Simulation summary

At the PBE level, CoNiSn2 (P-3m1) shows an elastic constant C13 of 82.21 GPa, an elastic constant C33 of 179.9 GPa, an elastic constant C44 of 80.82 GPa, a Poisson's ratio (Voigt–Reuss–Hill average) of 0.307, a polycrystalline longitudinal elastic wave velocity v_l of 4.632 km/s and a transverse sound velocity v_t of the polycrystalline aggregate of 2.447 km/s. According to HSE06@PBE, GeSi3 (#115) (+1% biaxial strain in the (100) plane) has a calculated VBM–CBM gap of 0.84 eV. According to WC+SOC, bct tin (#139) (-3.6% uniaxial strain along [100], other dimensions held) has a near-Fermi-level density of states (DOS, window half-width ≈ 0.2 eV) of 0.541 states/eV per atom and a mean magnitude of the group velocity on the Fermi surface of 14.94 10⁵ m/s. Experimentally, unstrained BaTiO3 (tetragonal, P4mm) has a smallest direct gap of 3.05 eV (single crystal, 298 K, from k^2 extrapolation, optical absorption edge). According to PBEsol0, rhombohedral barium titanium oxide (+1.5% biaxial strain in the (0001) plane) has a calculated lowest direct band-gap energy E_dir of 5.011 eV.